Calculated properties

- low-cristobalite SiO2(101) (single-silanol coverage: 4.9 nm⁻²), band of the Si-O stretch of OH bonded to Si (mixed with the bend of OH bonded to Si; motion of the slab's own bonds; 5 modes per cell) at the reacting site before the step O-H* + Hf(NEtMe)4 → O-Hf(NEtMe)3* + HNEtMe, lateral cell size 1.6 nm²: r2SCAN+rVV10 (remark: not checked against measurements) infrared intensity per cell for polarization perpendicular to the surface 370 km/mol
- β-Si3N4(0001) with 6.0 NH2 and 6.0 NH per nm², band of the rock of CH3 bonded to N (the 2nd highest in wavenumber of 3 such; 2 modes per cell) at the reacting site before the step N-Hf(NH2)(NMe2)2* + NH3 → N-Hf(NH2)2(NMe2)* + HNMe2 (earlier: Hf(NMe2)4 binds at N-H and loses NMe2 as HNMe2, then NH3 replaces the grafted group's NMe2 with NH2, releasing HNMe2), 1.5 nm² cell: rev-vdW-DF2 (remark: not checked against measurements) infrared intensity per cell for polarization perpendicular to the surface 3.4 km/mol
- Si(001)-2×1 with all other surface sites capped by H, band of the umbrella of GeH3 bonded to Ge (one mode per cell) at the reacting site after the step Ge2H6(g) → Ge2H5* + H* (at the two atoms of one dimer (bare Si and bare Si)), lateral cell size 2.4 nm²: r2SCAN+rVV10 (remark: not checked against measurements; the product may have lower forms) infrared intensity per cell for polarization perpendicular to the surface 9.4 km/mol